Computed values

Calculations on a 2D form of Al2BN3 (biaxial in-plane strain ε = +1%) with DFT (PBE) yield a lowest zone-center optical phonon frequency (negative if imaginary) of 203.4 1/cm.